DFT results

Task: estimate the DFT-r2SCAN result for zirconium vanadium germanide (Zr2V3Ge4) (space group P2_1/c).
Answer: average volume of zirconium atoms by Bader partitioning 14.5 Å^3, average volume of vanadium atoms by Bader partitioning 11.4 Å^3 and average volume of germanium atoms by Bader partitioning 19.9 Å^3

Q: What does DFT-r2SCAN give for magnesium chromium vanadium sulfide (Mg2CrV3S8) (space group R-3m)?
A: The conduction-band effective mass parallel to the ab plane is 2.1 mₑ and the electron effective mass along the c axis is 12 mₑ.

Task: estimate the DFT-r2SCAN result for rubidium platinum fluoride (Rb2PtF4) (space group P4/mmm).
Answer: electron DOS mass mde 5.2 mₑ, effective density of states in the conduction band at 300 K 3e+20 per cm³, splitting between the lowest and second-lowest conduction bands 2.19 eV, hole effective mass 1.2 mₑ, valence-band density-of-states effective mass 9.1 mₑ and valence-band effective DOS at 300 K 6.8e+20 per cm³

Q: What does DFT-r2SCAN give for the Sc-Pt-In compound Sc3Pt4In (space group R-3m)?
A: The PDOS(EF) of scandium 3d orbitals per eV per atom of Sc is 0.47, the PDOS(EF) of platinum 5d orbitals per eV per atom of Pt is 0.28, the PDOS(EF) of indium 5s orbitals per eV per atom of In is 0.11 and the PDOS(EF) of indium 5p orbitals per eV per atom of In is 0.45.

Q: What does DFT-r2SCAN give for the Ca-Pd-Ag compound Ca4Pd2Ag3 (space group P-3m1)?
A: The average volume of calcium atoms by Bader partitioning is 14.5 Å^3, the average volume of palladium atoms by Bader partitioning is 31.9 Å^3 and the average volume of silver atoms by Bader partitioning is 27.9 Å^3.

Task: estimate the r2SCAN+rVV10 result for Ge5Te4Se (space group I4/mmm).
Answer: average volume of germanium atoms by Bader partitioning 19.7 Å^3, average volume of tellurium atoms by Bader partitioning 31.8 Å^3 and average volume of selenium atoms by Bader partitioning 28.3 Å^3

Q: What does DFT-r2SCAN give for the La-Pd-Al compound La2Pd6Al (space group R-3m)?
A: The Pd NQCC (absolute value) is 169 MHz, the highest Pd NQR frequency is 46.4 MHz, the principal EFG component Vzz at the Al site is -2.54 ×10²¹ V/m², the electric field gradient asymmetry η at the aluminum nucleus is 0.00, the Al NQCC (absolute value) is 9.02 MHz and the highest Al NQR frequency is 2.71 MHz.

Task: estimate the DFT-r2SCAN result for Fe3Pt7 (space group C2/m).
Answer: ρ × λ (worst axis) 19.7 ×10⁻¹⁶ Ω m² and spin polarization P of the electric current 68 %